DFT results

With rev-vdW-DF2, we obtain for substitutional F on one Si site 0.4 Å below the Si-terminated TaSi₂(101̄2) surface (F moves off-site on relaxation) a vertical offset of F above the highest atoms of the clean substrate of -0.05 Å, an off-centre displacement of the fluorine atom of 1.55 Å, a d_min(F–Ta) of 2.11 Å, a Bader charge on F of -0.73 e and a max. host atom displacement of 0.16 Å.

With rev-vdW-DF2, we obtain for F in place of one Ru atom 2.1 Å below the Ru(0001) surface a vertical offset of F above the highest atoms of the clean substrate of -2.76 Å, an off-centre displacement of the fluorine atom of 0.71 Å, a d_min(F–Ru) of 2.18 Å, a Bader charge on F of -0.66 e and a max. host atom displacement of 0.07 Å.